{"compound": "free-standing (001) slab of antipolar orthorhombic (Pbca) ZrO2 with 4 cation layers", "system": "10.1 x 5.3 x 5.1 Å reference cell for hkl, uncovered surfaces", "method": "r²SCAN+rVV10", "remark": "not checked against measurements; it may have no barrier to the lower form; only metastable", "mean Bader charge of the cations in cation layer 1, counted inward from the surface and averaged over the two faces [e]": 2.59, "mean Bader charge of the cations in cation layer 2, counted inward from the surface and averaged over the two faces [e]": 2.68}
{"compound": "a free-standing (100) film of 5 cation layers cut from cubic (Fm-3m) HfO2", "system": "bare, held to its symmetry", "method": "r²SCAN+rVV10", "remark": "not checked against measurements; keeps its phase only while its symmetry is held", "mean Bader charge of the cations in cation layer 1, counted inward from the surface and averaged over the two faces [e]": 2.59, "mean Bader charge of the cations in cation layer 2, counted inward from the surface and averaged over the two faces [e]": 2.68, "mean Bader charge of the cations in cation layer 3, counted inward from the surface and averaged over the two faces [e]": 2.69}
{"compound": "polar o-phase (Pca21) Hf0.5Zr0.5O2 (101) film with 8 layers of metal ions and vacuum on both sides", "system": "polar axis c, Hf and Zr in alternate planes, with 1 × (O replaced by N on the positive face and O replaced by F on the negative face) per 37 Å² cell", "method": "r²SCAN+rVV10", "remark": "not checked against measurements", "average Bader charge on the cations of cation plane 1, counting from the surface with positive polarization charge [e]": 2.52, "average Bader charge on the cations of cation plane 2, counting from the surface with positive polarization charge [e]": 2.61, "average Bader charge on the cations of cation plane 3, counting from the surface with positive polarization charge [e]": 2.65, "average Bader charge on the cations of cation plane 4, counting from the surface with positive polarization charge [e]": 2.67, "average Bader charge on the cations of cation plane 5, counting from the surface with positive polarization charge [e]": 2.67, "average Bader charge on the cations of cation plane 6, counting from the surface with positive polarization charge [e]": 2.67}